Calculated properties

| crystal | space group | case | theory | isomer shift against CaSnO3 or SnO2 (Sn) [mm/s] | quadrupole splitting (Sn) [mm/s] | field gradient Vzz (Sn) [×10²¹ V/m²] | field gradient's asymmetry (Sn) |
|---|---|---|---|---|---|---|---|
| Y3SnSe2 | Immm | 119Sn Mössbauer spectrum | r²SCAN+rVV10 | 1.87 | -0.15 | 1.79 | 0.36 |